the reaction AlClF2* → AlClF* + F* on Al-terminated Ni2Al3(10-11)
functional: rev-vdW-DF2
Al–F distance in the transition state, breaking bond: 3.55 Å
TS imaginary mode frequency with a frozen slab (absolute value): 30 1/cm
net adsorbate charge at the transition state from Bader analysis: -1.68 e
zero-point energy contribution to the forward activation barrier: -0.02 eV